DFT results

## rhombohedral As4BIn4Sb in R3m, #160, at 3 GPa
optPBE-vdW results
remark: doubtful
density of states within about 0.2 eV of the Fermi level: 0.103 states/eV per atom

## orthorhombic intermetallic CaLa2Al2 in Cmmm, #65
HISS results
density of states within about 0.2 eV of the Fermi level: 1.017 states/eV per atom

## rhombohedral intermetallic TaNb3Mo3Al in R3, #146
vdW-DF2 results
density of states within about 0.2 eV of the Fermi level: 0.698 states/eV per atom

## orthorhombic Nb in Cccm, #66
rev-vdW-DF2 results
density of states within about 0.2 eV of the Fermi level: 1.103 states/eV per atom

## orthorhombic IrV
WC results
remark: doubtful: the average over energy may be far from the value at the Fermi level itself, and can even change the other way
density of states within about 0.2 eV of the Fermi level: 0.642 states/eV per atom

## Ca2Rh3As in R-3m
r2SCAN-L results
density of states within about 0.2 eV of the Fermi level: 0.521 states/eV per atom

## tetragonal TiTaNb2N4 (titanium tantalum niobium nitride) in P4mm, #99
OFR2 results
density of states within about 0.2 eV of the Fermi level: 0.444 states/eV per atom

## VS2 in R3m
r2SCAN+D3(BJ) results
density of states within about 0.2 eV of the Fermi level: 0.239 states/eV per atom
mean Fermi velocity: 1.441 10⁵ m/s
spin polarisation near the Fermi level: -72.56 %
largest spin moment on one atom: 0.956 μB